{"compound": "Y₂SnGe", "space_group": "P2₁/m", "method": "r²SCAN", "imaginary part of the interband dielectric function at 3 eV": 16, "imaginary part of the interband dielectric function at 5 eV": 9.6}
{"compound": "La₄CoBi₂", "space_group": "I4/mmm", "method": "r2SCAN+rVV10", "bulk modulus −V(∂P/∂V) [GPa]": 55.6}
{"compound": "Tl2Ni(SeO4)2·6H2O", "space_group": "P21/c", "method": "r2SCAN+U", "effective density of states in the valence band at 300 K [cm^-3]": 1.5e+20, "energy separation to the next valence band of the same spin [eV]": 0.00, "energy distance to the opposite-spin VBM [eV]": 0.11}
{"compound": "Sc₂Zn₂In", "space_group": "P4/mbm", "method": "r²SCAN", "real permittivity ε′ at 633 nm": -3.3, "optical dielectric constant (imaginary part, 633 nm)": 20}